First-principles data

compound  space group  case  theory  remark  result
baddeleyite-type hafnium oxide  -  carbon substitutional on oxygen adjacent to a lanthanum substitutional on hafnium  PBE0  the host may rearrange around C_O–La_Hf(+5); C_O–La_Hf(+5) may not be converged; the host may rearrange around C_O(+6); C_O(+6) may not be converged  pairing energy (energy released on pairing) for (C_{O}–La_{Hf}) (q = +5) from C_{O} (q = +6) + La_{Hf} (q = -1) 2.05 eV
calcium magnesium silicide (101)  Pnma, orthorhombic  CaSi termination above Ca, from the bulk band edges  HSE06  -  EA 2.65 eV
CaO2Zn  Pna21, orthorhombic  lithium substitutional on calcium  r2SCAN with HSE06 band edges  further charges may be stable  emission linewidth at 300 K for electron capture by the 0 charge state 0.52 eV
Ag2AlGaS4  I-4, tetragonal  fluorine substitutional on sulfur, in the growth environment that most promotes this defect  r2SCAN with HSE06 band edges  further charges may be stable  E_form at the VBM (q = +1) 0.38 eV; E_form at the VBM (q = -1) 3.88 eV